anisotropic Eliashberg theory in r2SCAN gives Al3LiB8 (#191) (spin-orbit: if heavy) an anisotropic Migdal–Eliashberg critical temperature Tc (r²SCAN, SOC-corrected where applicable) of 0.3 K.

anisotropic Eliashberg theory in r2SCAN gives Mg3B5C (#187) (spin-orbit: if heavy) an anisotropic Migdal–Eliashberg critical temperature Tc (r²SCAN, SOC-corrected where applicable) of 24.9 K.